Task: estimate the MACE-MPA-0 (machine-learned potential) result for Ba2Sr2PdAu3 [#25].
Answer: alloy formation enthalpy from the Pmm2 parent compounds Sr4PdAu3 and Ba4PdAu3 7.028 meV per atom